{"compound": "Pd2Si", "space_group": "P-62m", "system": "Na in solid solution, rich limits set by the pure elements or spontaneous vacancies, ignoring other compounds", "method": "RPBE on r²SCAN geometries", "remark": "the same calculation in r2SCAN missed its lab check", "Q (V_Pd mechanism, equilibrium, Pd-rich, from the most stable site) [eV]": 3.64, "equilibrium Ea for Pd-vacancy-assisted diffusion from the ground-state site, Si-rich [eV]": 1.42}
{"compound": "Hf0.5Zr0.5O2 in the tetragonal P42/nmc structure with Y replacing 12.5% of the cations, charge-balanced by vacancies on 3.12% of the O sites", "system": "clamped to the polar phase's (001) plane at 0% biaxial strain, in its own lowest orientation, one quasi-random Hf14Zr14Y4O62 cell", "method": "HSE06 on r²SCAN+rVV10 geometries", "remark": "the same calculation in r2SCAN+rVV10 missed its lab check; the tetragonal cell is distorted, and is tetragonal only on average", "energy relative to the polar orthorhombic Pca2_1 film [meV per formula unit]": 6.8}
{"compound": "V_O near the a-Al2O3/bixbyite-In2O3(001) interface", "system": "2.5 Å into the bixbyite In2O3 from interface 2, at a site bonded to 4 In", "method": "DFT-HSE06", "remark": "one site in one model; one charge is only metastable; this method missed its lab check; includes rebonding", "vertical level above valence band of bixbyite In2O3 (charge +2 to +1) [eV]": 3.21, "reorganization energy in the final charge state, q = +2 → +1 [eV]": 0.47, "vertical level above valence band of bixbyite In2O3 (charge +1 to +2) [eV]": 1.85, "reorganization energy in the final charge state, q = +1 → +2 [eV]": 0.89, "offset ΔQ of the potential energy minima in the configuration coordinate diagram, +2/+1 [amu^½ Å]": 6.3}
{"compound": "adsorbed CHC(C)CH(O)CC on Ir(100)", "method": "rev-vdW-DF2", "d(C_ads–Ir_surf), shortest [Å]": 1.93, "d(O_ads–Ir_surf), shortest [Å]": 2.12, "longest C–C bond in the adsorbed species [Å]": 1.58, "longest C-H bond length in the adsorbate [Å]": 1.10, "r(C–O) within the adsorbate [Å]": 1.44}
{"compound": "the gas-phase oxidative addition Ru(acac)2(CO) + HI → RuH(acac)2I(CO)", "system": "acac: acetylacetonate", "method": "transition-state theory with Eckart tunneling on ωB97M-V//ωB97X-D3(BJ)", "remark": "this method missed its lab check on rates; may be far slower at low pressure", "base-10 logarithm of the limiting high-pressure rate constant k∞ in cm³ molecule⁻¹ s⁻¹ at 100 °C": -17.4, "base-10 logarithm of the limiting high-pressure rate constant k∞ in cm³ molecule⁻¹ s⁻¹ at 200 °C": -16.6, "base-10 logarithm of the limiting high-pressure rate constant k∞ in cm³ molecule⁻¹ s⁻¹ at 300 °C": -16.1, "base-10 logarithm of the limiting high-pressure rate constant k∞ in cm³ molecule⁻¹ s⁻¹ at 400 °C": -15.7}
{"compound": "second transition state in the aqueous cleavage of the Si-O bond of SiF3-OHf(OH)3 (a cluster model of a silicate of Hf) by water (helped by H3PO4)", "system": "3 further explicit waters, etchant at 1 mol/L, associative path; at this point: H transfer", "method": "ωB97M-V/SMD//B3LYP-D4", "Wiberg index of the scissile Si–O bond to the leaving group": 0.67, "intrinsic atomic orbital (IAO) charge on the Si center [e]": 1.99, "net atomic charge of the leaving O from IAO population analysis [e]": -0.92}
{"compound": "m-HfO2", "system": "Y–S defect pair (Y_Hf–S_O), in its lowest form at each charge", "method": "DD-r²SCAN", "remark": "not checked against measurements", "lowest eigenvalue of the elastic dipole tensor in charge state -1, with the Fermi level at the VBM (positive for lattice expansion) [eV]": 3.1, "elastic dipole P_mid (intermediate eigenvalue, positive for outward expansion of the crystal), charge -1, EF = VBM [eV]": 18.8, "largest principal elastic dipole component, q = -1, Fermi level referenced to and set at the VBM (positive sign for lattice dilation) [eV]": 32.2}
{"compound": "amorphous mixed oxide of indium, gallium and zinc in the atomic proportions 1:3:2", "system": "O atom (bonded to 1 In and 2 Ga; 3.48 Å from the defect) at an O vacancy holding one H (charge +1; as H on metal; the missing O was bonded to 3 Ga; nearest metals Ga at 1.8 Å, Ga at 1.8 Å, Ga at 3.3 Å, Ga at 3.4 Å and Ga at 3.4 Å)", "method": "DFT-r2SCAN", "remark": "not checked against measurements; a learned potential made the glass; without the cell's charged background, about 0.2 eV higher per unit of positive charge; with the core hole its sign may differ", "initial-state O 1s core-level binding energy shift relative to the O average in the defect-free film [eV]": -0.20, "defect-induced initial-state shift in the O 1s binding energy of the same atom [eV]": -0.25}
{"compound": "amorphous Al2O3 (bare surface)", "system": "one impact of a neutral 15 eV Ar atom, incident along the normal, on a line that passes 0.79 Å from O 0.6 Å below the top and 0.88 Å from Al 1.2 Å below the top, slab at 0 K", "method": "r²SCAN molecular dynamics", "remark": "not checked against measurements; one trajectory, not a mean; a learned potential made the glass", "final polar angle of the scattered Ar atom relative to the surface normal [°]": 48, "angle between the incident and final velocities of the scattered Ar [°]": 132}
{"compound": "BN", "space_group": "F-43m", "system": "C–C defect pair (C_N–C_B), charge 0, atom: C with 1 C at 1.50 Å and 3 B at 1.58 Å, part of the defect", "method": "r²SCAN ΔSCF", "remark": "such values missed their lab check", "C 1s BE shift referenced to the carbon-on-nitrogen defect with charge -1 [eV]": 2.08, "initial-state term of ΔEB(C 1s) (reference: C on the N site, defect charge -1) [eV]": 2.12, "C 1s XPS shift due to final-state effects (referenced to carbon substituting for nitrogen in the -1 charge state) [eV]": -0.04}
{"compound": "gaseous TiCl3(hfac)", "system": "name: trichloro(hexafluoroacetylacetonato)titanium", "method": "ωB97M-V//ωB97X-D3(BJ)", "ΔE for cation relaxation from the neutral equilibrium structure [eV]": -0.64, "E(anion//anion) − E(anion//neutral) [eV]": -0.58}
{"compound": "monoclinic P21/c Hf0.5Zr0.5O2 co-doped with Ge (3.12%) and Ce (3.12%) on the cation sublattice", "system": "stress-free, one quasi-random Hf15Zr15GeCeO64 cell", "method": "DFT-HSE06", "average low-frequency dielectric constant at constant strain": 18.7, "lowest principal low-frequency permittivity at constant strain, electronic plus ionic": 16.1, "intermediate principal static dielectric constant (strain-clamped)": 19.0, "largest principal static dielectric constant at fixed strain": 21.0}
{"compound": "splitting of surface-bound AlCl3 into surface-bound AlCl2 and Cl on the Al/Ir-terminated (110) face of IrAl already carrying 2.9 PF3 adsorbates per square nanometer", "system": "1.02 nm² cell", "method": "harmonic transition-state theory on r²SCAN+rVV10//rev-vdW-DF2", "remark": "the same calculation in rev-vdW-DF2 missed its lab check on clean surfaces' barriers; may be too fast, as any rise to the separated fragments isn't counted", "log10 of the forward rate coefficient in s⁻¹ at 200 °C": 9.0, "log10 of the forward rate coefficient in s⁻¹ at 300 °C": 9.7, "log10 of the forward rate coefficient in s⁻¹ at 400 °C": 10.2, "common logarithm of the reaction probability per surface collision from the gas phase at 300 °C, layer blocking not included": 0.0}
{"compound": "Al3Ir", "space_group": "P63/mmc", "system": "free-standing 1.94 nm thick (10-10) film, 16 atomic layers, both faces Al-terminated", "method": "RPBE on rescaled r²SCAN geometries", "remark": "partly reconstructed from the ideal cut", "electronic density of states at the Fermi energy, N(EF) [states/(eV atom)]": 0.199}
{"compound": "near-interface Si dangling bond (back bonds: 2 Si, 1 O) in HfO2 on Si(001)", "system": "0.6 Å into the Si from interface 2, the lower (001) face of Si against HfO2, total charge 0, reaction: among the atoms of Si• + HF, a step that breaks Hf-F and O-Hf and forms Si-F", "method": "LC-ωPBE", "remark": "one path at one site in one model; the reactants have a lower arrangement; not checked against measurements", "energy of the reaction-path starting point relative to the neutral dangling bond and HF at infinite separation [eV]": -0.53}
{"compound": "amorphous In-Ga-Zn oxide (In:Ga:Zn = 1:4:1)", "system": "O atom (bonded to 1 In and 2 Ga; 2.35 Å from the defect) at interstitial H (charge -1; as a hydroxyl; nearest metals In at 2.4 Å, Ga at 2.5 Å, Ga at 2.7 Å, In at 2.8 Å and In at 2.8 Å)", "method": "DFT-r2SCAN", "remark": "such values missed their lab check; a learned potential made the glass; metals trap two of the electrons, and in HSE06 such forms are almost never as stable as charge +1; includes a lasting rearrangement of the glass", "¹⁷O quadrupole coupling C_Q (eQV_zz/h) [MHz]": 4.82, "quadrupolar asymmetry": 0.50}